[DFT-HSE06] α-zirconium nitride iodide in Pmmn, no. 59: Eg^HSE06 = 2.19 eV
[DFT-HSE06] Lu2Zr3O9 in P1, no. 1: Eg^HSE06 = 5.65 eV